We ran GFN1-xTB (tight binding) on Pb6SeTe5 in P-3m1 and found that its volume is 29.5 Å³ per atom.